Calculated properties

With r2SCAN, we obtain for Ca$_2$Ir$_3$Al$_9$ intermetallic (space group C2/c) a number of electrons in occupied 5d states per Ir atom of 8.3, a normalized first moment of the occupied Ir 5d projected density of states about E$_F$ of -3.16 eV, a number of electrons in occupied 3p states per Al atom of 2.3 and a normalized first moment of the occupied Al 3p projected density of states about E$_F$ of -3.45 eV. Calculations on Ba$_4$SrIn$_2$ intermetallic (space group R$\bar{3}$m) with r2SCAN yield a number of electrons in occupied 5p states per Ba atom of 6.0, a normalized first moment of the occupied Ba 5p projected density of states about E$_F$ of -14.28 eV, a number of electrons in occupied 5s states per In atom of 1.7, a normalized first moment of the occupied In 5s projected density of states about E$_F$ of -4.67 eV, a number of electrons in occupied 5p states per In atom of 3.6 and a normalized first moment of the occupied In 5p projected density of states about E$_F$ of -0.62 eV. Calculations on sodium lithium tin sulfide (NaLiSn$_2$S$_4$) (space group Fmm2) with r2SCAN yield a number of electrons in occupied 5s states per Sn atom of 1.5, a normalized first moment of the occupied Sn 5s projected density of states about E$_F$ of -6.84 eV, a number of electrons in occupied 5p states per Sn atom of 1.9, a number of electrons in occupied 3p states per S atom of 4.8 and a normalized first moment of the occupied S 3p projected density of states about E$_F$ of -2.78 eV. With r2SCAN, we obtain for La3Pd4Al7 (space group C2/m) a number of electrons in occupied 5d states per La atom of 2.3, a normalized first moment of the occupied La 5d projected density of states about E$_F$ of -2.49 eV, a number of electrons in occupied 4f states per La atom of 0.2, a normalized first moment of the occupied La 4f projected density of states about E$_F$ of -1.93 eV, a number of electrons in occupied 4d states per Pd atom of 9.3 and a normalized first moment of the occupied Pd 4d projected density of states about E$_F$ of -3.69 eV.